Computed values

## amorphous Ga-Zn-O with Ga:Zn = 1:1, O atom (bonded to 1 Ga and 2 Zn at 1.83 to 1.97 Å) (the lower in coupling of 2 such), defect-free, quenched sample 1
LAK on r2SCAN geometries results
remark: such values missed their lab check; a learned potential made the glass
oxygen-17 quadrupolar coupling C_Q: 3.48 MHz

## amorphous Ga-Zn-O with Ga:Zn = 5:1, O atom (bonded to 2 Ga and 1 Zn at 1.84 to 2.11 Å), defect-free, quenched sample 2
LAK on r2SCAN geometries results
remark: such values missed their lab check; a learned potential made the glass
oxygen-17 quadrupolar coupling C_Q: 4.75 MHz